Ca2CeO4 (Pbam, orthorhombic); r²SCAN; density 4.66 g/cm³; energy above competing phases 39 meV/atom; cohesive energy 6.18 eV/atom